{"formula": "Sr2CoAuN", "sg": "No. 123", "xc": "r²SCAN", "volume [Å³/atom]": 20.5}